Calculated properties

crystal  symmetry  functional  average QTAIM charge of Na [e]  average QTAIM charge of Bi [e]  average QTAIM charge of U [e]  average QTAIM charge of Se [e]
Na3Bi2USe6  C2/m, #12  r2SCAN+rVV10  0.86  1.17  1.84  -1.13